Computed values

[Boltzmann equation in PET-MAD, on a structure that the potential relaxed and DFT didn't, with Mg's mass set to 112.4] MgP4 (P2_1/c), temperature: 300, mass of: Mg, mass: 112.4: average κ_L at 300 K (MLIP, BTE, one element's mass modified) = 4.51 W/(m·K), lattice thermal conductivity along the most conductive direction at 300 K from the Boltzmann transport equation (machine-learned potential, atomic mass of one element changed) = 4.92 W/(m·K), lowest directional κ_L at 300 K from the phonon Boltzmann transport equation using a machine-learning interatomic potential, with one element's mass modified = 3.83 W/(m·K), κ_L,max/κ_L,min at 300 K with the mass of one element altered (MLIP, BTE) = 1.29, average isotopically pure lattice thermal conductivity at 300 K (BTE, machine-learning potential, atomic mass of one element changed) = 4.64 W/(m·K), mean relative phonon linewidth at 300 K (BTE, machine-learning potential, one element's mass changed) = 1.33 %
[Boltzmann equation in PET-MAD, on a structure that the potential relaxed and DFT didn't, with S's mass set to 65.4] SZn (F-43m), temperature: 300, grain: 20, mass of: S, mass: 65.4: average κ_L at 300 K (MLIP, BTE, one element's mass modified) = 25.18 W/(m·K), lattice thermal conductivity along the most conductive direction at 300 K from the Boltzmann transport equation (machine-learned potential, atomic mass of one element changed) = 25.18 W/(m·K), lowest directional κ_L at 300 K from the phonon Boltzmann transport equation using a machine-learning interatomic potential, with one element's mass modified = 25.18 W/(m·K), κ_L,max/κ_L,min at 300 K with the mass of one element altered (MLIP, BTE) = 1.00, average isotopically pure lattice thermal conductivity at 300 K (BTE, machine-learning potential, atomic mass of one element changed) = 26.80 W/(m·K), mean relative phonon linewidth at 300 K (BTE, machine-learning potential, one element's mass changed) = 0.84 %
[Boltzmann equation in PET-MAD, on a structure that the potential relaxed and DFT didn't, with P's mass set to 74.9] AcP (Fm-3m), temperature: 300, mass of: P, mass: 74.9: average κ_L at 300 K (MLIP, BTE, one element's mass modified) = 27.69 W/(m·K), lattice thermal conductivity along the most conductive direction at 300 K from the Boltzmann transport equation (machine-learned potential, atomic mass of one element changed) = 27.69 W/(m·K), lowest directional κ_L at 300 K from the phonon Boltzmann transport equation using a machine-learning interatomic potential, with one element's mass modified = 27.69 W/(m·K), κ_L,max/κ_L,min at 300 K with the mass of one element altered (MLIP, BTE) = 1.00, average isotopically pure lattice thermal conductivity at 300 K (BTE, machine-learning potential, atomic mass of one element changed) = 27.69 W/(m·K), mean relative phonon linewidth at 300 K (BTE, machine-learning potential, one element's mass changed) = 0.40 %
[Boltzmann equation in PET-MAD, on a structure that the potential relaxed and DFT didn't, with Ti's mass set to 118.7] Ca2O8Ti3 (C2/m), temperature: 300, mass of: Ti, mass: 118.7: average κ_L at 300 K (MLIP, BTE, one element's mass modified) = 3.11 W/(m·K), lattice thermal conductivity along the most conductive direction at 300 K from the Boltzmann transport equation (machine-learned potential, atomic mass of one element changed) = 3.64 W/(m·K), lowest directional κ_L at 300 K from the phonon Boltzmann transport equation using a machine-learning interatomic potential, with one element's mass modified = 2.23 W/(m·K), κ_L,max/κ_L,min at 300 K with the mass of one element altered (MLIP, BTE) = 1.63, average isotopically pure lattice thermal conductivity at 300 K (BTE, machine-learning potential, atomic mass of one element changed) = 3.12 W/(m·K), mean relative phonon linewidth at 300 K (BTE, machine-learning potential, one element's mass changed) = 5.34 %
[Boltzmann equation in PET-OMat, on a structure that the potential relaxed and DFT didn't, with Bi's mass set to 74.9] AcBi (Fm-3m), temperature: 300, mass of: Bi, mass: 74.9 (remark: without scattering by electrons; metallic, and in good metals electrons carry most of the heat; the lattice part leaves out scattering by electrons, so may be too high): average κ_L at 300 K (MLIP, BTE, one element's mass modified) = 9.51 W/(m·K), lattice thermal conductivity along the most conductive direction at 300 K from the Boltzmann transport equation (machine-learned potential, atomic mass of one element changed) = 9.51 W/(m·K), lowest directional κ_L at 300 K from the phonon Boltzmann transport equation using a machine-learning interatomic potential, with one element's mass modified = 9.51 W/(m·K), average isotopically pure lattice thermal conductivity at 300 K (BTE, machine-learning potential, atomic mass of one element changed) = 9.51 W/(m·K), κ_lat(300 K) along the a axis from the BTE with MLIP force constants and mass substitution on one element = 9.51 W/(m·K), BTE-calculated LTC along the b axis at 300 K using a machine-learned force field with one element assigned a different mass = 9.51 W/(m·K)
[Boltzmann equation in PET-MAD, on a structure that the potential relaxed and DFT didn't, with Sc's mass set to 88.9] La3ScO6 (Ia-3), temperature: 300, mass of: Sc, mass: 88.9: average κ_L at 300 K (MLIP, BTE, one element's mass modified) = 2.95 W/(m·K), lattice thermal conductivity along the most conductive direction at 300 K from the Boltzmann transport equation (machine-learned potential, atomic mass of one element changed) = 2.95 W/(m·K), lowest directional κ_L at 300 K from the phonon Boltzmann transport equation using a machine-learning interatomic potential, with one element's mass modified = 2.95 W/(m·K), κ_L,max/κ_L,min at 300 K with the mass of one element altered (MLIP, BTE) = 1.00, average isotopically pure lattice thermal conductivity at 300 K (BTE, machine-learning potential, atomic mass of one element changed) = 2.95 W/(m·K), mean relative phonon linewidth at 300 K (BTE, machine-learning potential, one element's mass changed) = 4.14 %
[Boltzmann equation in PET-MAD, on a structure that the potential relaxed and DFT didn't, with Hg's mass set to 112.4] Cd4HgTe5 (I-4), temperature: 300, mass of: Hg, mass: 112.4: average κ_L at 300 K (MLIP, BTE, one element's mass modified) = 2.82 W/(m·K), lattice thermal conductivity along the most conductive direction at 300 K from the Boltzmann transport equation (machine-learned potential, atomic mass of one element changed) = 2.96 W/(m·K), lowest directional κ_L at 300 K from the phonon Boltzmann transport equation using a machine-learning interatomic potential, with one element's mass modified = 2.56 W/(m·K), κ_L,max/κ_L,min at 300 K with the mass of one element altered (MLIP, BTE) = 1.16, average isotopically pure lattice thermal conductivity at 300 K (BTE, machine-learning potential, atomic mass of one element changed) = 2.84 W/(m·K), mean relative phonon linewidth at 300 K (BTE, machine-learning potential, one element's mass changed) = 4.17 %
[Boltzmann equation in PET-MAD, on a structure that the potential relaxed and DFT didn't, with Cd's mass set to 65.4] CdIn4P4S (R3m), temperature: 300, grain: 20, mass of: Cd, mass: 65.4: average κ_L at 300 K (MLIP, BTE, one element's mass modified) = 26.39 W/(m·K), lattice thermal conductivity along the most conductive direction at 300 K from the Boltzmann transport equation (machine-learned potential, atomic mass of one element changed) = 28.53 W/(m·K), lowest directional κ_L at 300 K from the phonon Boltzmann transport equation using a machine-learning interatomic potential, with one element's mass modified = 22.10 W/(m·K), κ_L,max/κ_L,min at 300 K with the mass of one element altered (MLIP, BTE) = 1.29, average isotopically pure lattice thermal conductivity at 300 K (BTE, machine-learning potential, atomic mass of one element changed) = 26.67 W/(m·K), mean relative phonon linewidth at 300 K (BTE, machine-learning potential, one element's mass changed) = 0.94 %
[Boltzmann equation in PET-MAD, on a structure that the potential relaxed and DFT didn't, with Mo's mass set to 127.6] In2MoO6 (P4_2/mnm), temperature: 300, mass of: Mo, mass: 127.6: average κ_L at 300 K (MLIP, BTE, one element's mass modified) = 8.59 W/(m·K), lattice thermal conductivity along the most conductive direction at 300 K from the Boltzmann transport equation (machine-learned potential, atomic mass of one element changed) = 9.06 W/(m·K), lowest directional κ_L at 300 K from the phonon Boltzmann transport equation using a machine-learning interatomic potential, with one element's mass modified = 7.65 W/(m·K), κ_L,max/κ_L,min at 300 K with the mass of one element altered (MLIP, BTE) = 1.18, average isotopically pure lattice thermal conductivity at 300 K (BTE, machine-learning potential, atomic mass of one element changed) = 8.65 W/(m·K), mean relative phonon linewidth at 300 K (BTE, machine-learning potential, one element's mass changed) = 2.93 %
[Boltzmann equation in PET-MAD, on a structure that the potential relaxed and DFT didn't, with Sn's mass set to 47.9] O6SbSnY (P2_1/c), temperature: 300, mass of: Sn, mass: 47.9: average κ_L at 300 K (MLIP, BTE, one element's mass modified) = 6.06 W/(m·K), lattice thermal conductivity along the most conductive direction at 300 K from the Boltzmann transport equation (machine-learned potential, atomic mass of one element changed) = 6.39 W/(m·K), lowest directional κ_L at 300 K from the phonon Boltzmann transport equation using a machine-learning interatomic potential, with one element's mass modified = 5.71 W/(m·K), κ_L,max/κ_L,min at 300 K with the mass of one element altered (MLIP, BTE) = 1.12, average isotopically pure lattice thermal conductivity at 300 K (BTE, machine-learning potential, atomic mass of one element changed) = 6.08 W/(m·K), mean relative phonon linewidth at 300 K (BTE, machine-learning potential, one element's mass changed) = 1.21 %
[Boltzmann equation in PET-OMat, on a structure that the potential relaxed and DFT didn't, with Ga's mass set to 50.9] Ni2Ga2Ge2O9 (Cc), temperature: 300, mass of: Ga, mass: 50.9: average κ_L at 300 K (MLIP, BTE, one element's mass modified) = 7.46 W/(m·K), average isotopically pure lattice thermal conductivity at 300 K (BTE, machine-learning potential, atomic mass of one element changed) = 7.54 W/(m·K), mean relative phonon linewidth at 300 K (BTE, machine-learning potential, one element's mass changed) = 1.80 %, proportion of lattice thermal conductivity due to intermode tunnelling at 300 K (Boltzmann transport, ML interatomic potential, modified mass for one element) = 10.86 %, four-phonon scattering fraction for heat-carrying phonons at 300 K (BTE, MLIP, one element's mass changed) = 4.2 %, Λ_50 at 300 K (phonon BTE, MLIP, mass of one element changed) = 34.3 nm
[Boltzmann equation in PET-OMat, on a structure that the potential relaxed and DFT didn't, with Ca's mass set to 140] CaCe4Nb2O12 (C2/m), temperature: 300, mass of: Ca, mass: 140.0: average κ_L at 300 K (MLIP, BTE, one element's mass modified) = 3.11 W/(m·K), lattice thermal conductivity along the most conductive direction at 300 K from the Boltzmann transport equation (machine-learned potential, atomic mass of one element changed) = 3.50 W/(m·K), lowest directional κ_L at 300 K from the phonon Boltzmann transport equation using a machine-learning interatomic potential, with one element's mass modified = 2.78 W/(m·K), κ_L,max/κ_L,min at 300 K with the mass of one element altered (MLIP, BTE) = 1.26, average isotopically pure lattice thermal conductivity at 300 K (BTE, machine-learning potential, atomic mass of one element changed) = 3.12 W/(m·K), mean relative phonon linewidth at 300 K (BTE, machine-learning potential, one element's mass changed) = 2.76 %
[Boltzmann equation in PET-OMat, on a structure that the potential relaxed and DFT didn't, with Mg's mass set to 58.7] GeMg2O4 (Fd-3m), temperature: 300, mass of: Mg, mass: 58.7: average κ_L at 300 K (MLIP, BTE, one element's mass modified) = 24.51 W/(m·K), lattice thermal conductivity along the most conductive direction at 300 K from the Boltzmann transport equation (machine-learned potential, atomic mass of one element changed) = 24.51 W/(m·K), lowest directional κ_L at 300 K from the phonon Boltzmann transport equation using a machine-learning interatomic potential, with one element's mass modified = 24.51 W/(m·K), κ_L,max/κ_L,min at 300 K with the mass of one element altered (MLIP, BTE) = 1.00, average isotopically pure lattice thermal conductivity at 300 K (BTE, machine-learning potential, atomic mass of one element changed) = 25.59 W/(m·K), mean relative phonon linewidth at 300 K (BTE, machine-learning potential, one element's mass changed) = 1.30 %
[Boltzmann equation in PET-MAD, on a structure that the potential relaxed and DFT didn't, with Cd's mass set to 200.6] BeCd4Se5 (I-4), temperature: 300, mass of: Cd, mass: 200.6: average κ_L at 300 K (MLIP, BTE, one element's mass modified) = 3.60 W/(m·K), lattice thermal conductivity along the most conductive direction at 300 K from the Boltzmann transport equation (machine-learned potential, atomic mass of one element changed) = 3.63 W/(m·K), lowest directional κ_L at 300 K from the phonon Boltzmann transport equation using a machine-learning interatomic potential, with one element's mass modified = 3.53 W/(m·K), κ_L,max/κ_L,min at 300 K with the mass of one element altered (MLIP, BTE) = 1.03, average isotopically pure lattice thermal conductivity at 300 K (BTE, machine-learning potential, atomic mass of one element changed) = 3.69 W/(m·K), mean relative phonon linewidth at 300 K (BTE, machine-learning potential, one element's mass changed) = 1.40 %
[Boltzmann equation in PET-MAD, on a structure that the potential relaxed and DFT didn't, with Pt's mass set to 96] O6PtSn2 (P4_2/mnm), temperature: 300, mass of: Pt, mass: 96.0: average κ_L at 300 K (MLIP, BTE, one element's mass modified) = 22.88 W/(m·K), lattice thermal conductivity along the most conductive direction at 300 K from the Boltzmann transport equation (machine-learned potential, atomic mass of one element changed) = 23.34 W/(m·K), lowest directional κ_L at 300 K from the phonon Boltzmann transport equation using a machine-learning interatomic potential, with one element's mass modified = 22.65 W/(m·K), κ_L,max/κ_L,min at 300 K with the mass of one element altered (MLIP, BTE) = 1.03, average isotopically pure lattice thermal conductivity at 300 K (BTE, machine-learning potential, atomic mass of one element changed) = 23.67 W/(m·K), mean relative phonon linewidth at 300 K (BTE, machine-learning potential, one element's mass changed) = 0.74 %
[Boltzmann equation in PET-MAD, on a structure that the potential relaxed and DFT didn't, with Y's mass set to 23] Na5O4Y (Pbca), temperature: 300, mass of: Y, mass: 23.0: average κ_L at 300 K (MLIP, BTE, one element's mass modified) = 2.86 W/(m·K), lattice thermal conductivity along the most conductive direction at 300 K from the Boltzmann transport equation (machine-learned potential, atomic mass of one element changed) = 2.91 W/(m·K), lowest directional κ_L at 300 K from the phonon Boltzmann transport equation using a machine-learning interatomic potential, with one element's mass modified = 2.83 W/(m·K), κ_L,max/κ_L,min at 300 K with the mass of one element altered (MLIP, BTE) = 1.03, average isotopically pure lattice thermal conductivity at 300 K (BTE, machine-learning potential, atomic mass of one element changed) = 2.86 W/(m·K), mean relative phonon linewidth at 300 K (BTE, machine-learning potential, one element's mass changed) = 3.15 %
[Boltzmann equation in PET-OMat, on a structure that the potential relaxed and DFT didn't, with Cr's mass set to 69.7] CrO6ScSr3 (R-3c), temperature: 300, mass of: Cr, mass: 69.7 (remark: without scattering by spins): average κ_L at 300 K (MLIP, BTE, one element's mass modified) = 5.97 W/(m·K), lattice thermal conductivity along the most conductive direction at 300 K from the Boltzmann transport equation (machine-learned potential, atomic mass of one element changed) = 9.24 W/(m·K), lowest directional κ_L at 300 K from the phonon Boltzmann transport equation using a machine-learning interatomic potential, with one element's mass modified = 4.33 W/(m·K), κ_L,max/κ_L,min at 300 K with the mass of one element altered (MLIP, BTE) = 2.13, average isotopically pure lattice thermal conductivity at 300 K (BTE, machine-learning potential, atomic mass of one element changed) = 6.00 W/(m·K), κ_lat(300 K) along the a axis from the BTE with MLIP force constants and mass substitution on one element = 4.33 W/(m·K)
[Boltzmann equation in PET-MAD, on a structure that the potential relaxed and DFT didn't, with Y's mass set to 45] La3YO6 (Ia-3), temperature: 300, mass of: Y, mass: 45.0: average κ_L at 300 K (MLIP, BTE, one element's mass modified) = 5.37 W/(m·K), lattice thermal conductivity along the most conductive direction at 300 K from the Boltzmann transport equation (machine-learned potential, atomic mass of one element changed) = 5.37 W/(m·K), lowest directional κ_L at 300 K from the phonon Boltzmann transport equation using a machine-learning interatomic potential, with one element's mass modified = 5.37 W/(m·K), κ_L,max/κ_L,min at 300 K with the mass of one element altered (MLIP, BTE) = 1.00, average isotopically pure lattice thermal conductivity at 300 K (BTE, machine-learning potential, atomic mass of one element changed) = 5.37 W/(m·K), mean relative phonon linewidth at 300 K (BTE, machine-learning potential, one element's mass changed) = 2.13 %